Computed values

Calculations on ScSCl (F-43m) (no spin) with r²SCAN+rVV10 yield a formation energy from the elements of -2.29 eV atom⁻¹.